Computed values

β-CrTl4I6 | r²SCAN+U+rVV10 | shear modulus: 10.2 GPa | Young's modulus: 25.7 GPa | Poisson ratio: 0.26 | density: 6.81 g/cm³ | hydrostatic bulk modulus: 18.0 GPa | universal anisotropy index: 0.31
PtNi2Fe (space group I-4m2, tetragonal) | r2SCAN meta-GGA | site moments (Fe): 3.27 μB | site moments (Pt): 0.38 μB